First-principles data

compound	symmetry	case	theory	remark	result	lab value
SbNiO<sub>3</sub>	#167	-	revPBE	-	DOS within ~0.2 eV of E<sub>F</sub> 0.498 states/eV per atom	-
CdHgSTe	#123	at a pressure of 4.5 GPa	PBEsol	-	DOS within ~0.2 eV of E<sub>F</sub> 0.294 states/eV per atom; mean magnitude of the group velocity on the Fermi surface 7.624 10⁵ m/s	-
Fe<sub>2</sub>PtNi	#47	+3% isotropic strain within the (001) plane	LDA	-	DOS within ~0.2 eV of E<sub>F</sub> 0.690 states/eV per atom; mean magnitude of the group velocity on the Fermi surface 3.795 10⁵ m/s; spin polarisation in the vicinity of the Fermi level -42.21 %; highest spin moment of any atom 2.655 μB; energy relative to the unstrained structure 27.97 meV atom⁻¹	-
Ge<sub>2</sub>SbGaTe<sub>5</sub>	#156	-3% isotropic strain within the (0001) plane	LDA	doubtful	DOS within ~0.2 eV of E<sub>F</sub> 0.352 states/eV per atom; energy relative to the unstrained structure 12.83 meV atom⁻¹	-
HfTi<sub>2</sub>VSi<sub>4</sub>	#25	at a pressure of 2 GPa	PBEsol	-	DOS within ~0.2 eV of E<sub>F</sub> 0.548 states/eV per atom	-
ScAu<sub>2</sub>	#191	at a pressure of 3 GPa	rSCAN	-	DOS within ~0.2 eV of E<sub>F</sub> 0.705 states/eV per atom; mean magnitude of the group velocity on the Fermi surface 4.493 10⁵ m/s	-
RuMo<sub>2</sub>Si<sub>6</sub>	#164	-	LDA	-	DOS within ~0.2 eV of E<sub>F</sub> 0.548 states/eV per atom	-
zinc germanium dinitride	#187	in the unit cell of ZnSiN<sub>2</sub>	r²SCAN+rVV10	-	DOS within ~0.2 eV of E<sub>F</sub> 0.345 states/eV per atom; mean magnitude of the group velocity on the Fermi surface 3.318 10⁵ m/s	-
Ti3Hf2C2N3	Imm2	-1% biaxial strain in the (001) plane	PBEsol	-	DOS within ~0.2 eV of E<sub>F</sub> 0.347 states/eV per atom	-
LaPdInO4	I4mm	at 16 GPa	optB88-vdW	doubtful	DOS within ~0.2 eV of E<sub>F</sub> 0.077 states/eV per atom	-
TiHfSe4	P-3m1	-	LDA (VWN)	doubtful	DOS within ~0.2 eV of E<sub>F</sub> 0.217 states/eV per atom	-
PbGeCSe	#156	-	LDA	-	DOS within ~0.2 eV of E<sub>F</sub> 0.333 states/eV per atom; mean magnitude of the group velocity on the Fermi surface 8.221 10⁵ m/s	-
Ni<sub>2</sub>GeSi	#31	uniaxially strained by -3.6% along [100]	r²SCAN	-	DOS within ~0.2 eV of E<sub>F</sub> 0.319 states/eV per atom	-
KBiRu<sub>2</sub>O<sub>6</sub>	#44	uniaxially strained by -1.5% along [001]	rSCAN	-	DOS within ~0.2 eV of E<sub>F</sub> 0.283 states/eV per atom; spin polarisation in the vicinity of the Fermi level -98.78 %; highest spin moment of any atom 1.411 μB	-
Fe<sub>3</sub>Cu<sub>3</sub>Sb<sub>2</sub>	#115	-	BLYP	-	DOS within ~0.2 eV of E<sub>F</sub> 0.766 states/eV per atom; spin polarisation in the vicinity of the Fermi level -45.49 %; highest spin moment of any atom 2.380 μB	-
CrAs	Pnma	-	RPBE	-	DOS within ~0.2 eV of E<sub>F</sub> 0.434 states/eV per atom; spin polarisation in the vicinity of the Fermi level -10.53 %; highest spin moment of any atom 2.412 μB	ordered moment 1.67 μB (MnP type, for Cr, double helix)